Calculated properties

| Compound | Space group | Method | CIE L* | a* | b* | Chroma (C*_ab) |
|---|---|---|---|---|---|---|
| CaIn2Sb | I-4m2 | r²SCAN+rVV10 | 87 | 0.00 | 2 | 2 |
| Au6PdMg | P-6m2 | r²SCAN | 83 | 1 | 7 | 7 |